Calculated properties

At the HSE06 hybrid DFT level, a vacancy–C defect pair (V_{N}–C_{Si}) in beta-Si₃N₄ (3-coordinate N site, mean N–Si bond length 1.74 Å, spin-only moments 1 μB (charge 0) and 0 μB (charge -1), charge 0 in a higher-lying local minimum) shows a configuration-coordinate difference ΔQ between the q = 0 and q = -1 equilibrium geometries of 1.22 amu^½ Å and a largest atom displacement on changing charge state, 0/-1 of 0.25 angstrom.
According to DD-r2SCAN, Al incorporated on the Y sublattice (Al_{Y}) in cubic Y₂O₃ (space group Ia3̄) (Y site with O coordination number 6 and average bond distance 2.28 Å, supercell moment 1 μB for charge +1, 0 μB for charge 0) has a configuration-coordinate difference ΔQ between the q = +1 and q = 0 equilibrium geometries of 2.65 amu^½ Å and a largest atom displacement on changing charge state, +1/0 of 0.16 angstrom.
At the DD-r2SCAN level, Cr incorporated on the Hf sublattice (Cr_{Hf}) in ordered Hf₀.₅Zr₀.₅O₂ (space group Pc) (spin-polarized, total moment 1 μB at charge state +1 and 2 μB at charge state 0) shows a configuration-coordinate difference ΔQ between the q = +1 and q = 0 equilibrium geometries of 3.15 amu^½ Å and a largest atom displacement on changing charge state, +1/0 of 0.30 angstrom.
According to DD-r2SCAN, a vacancy–W defect pair (V_{O}–W_{Hf}) in baddeleyite-type HfO₂ (on an O site with 3 Hf neighbours (mean bond length 2.08 Å), total moment 2 μB at q = +2 and 1 μB at q = +1, metastable geometry at q = +2 and +1) has a configuration-coordinate difference ΔQ between the q = +2 and q = +1 equilibrium geometries of 3.43 amu^½ Å and a largest atom displacement on changing charge state, +2/+1 of 0.17 angstrom.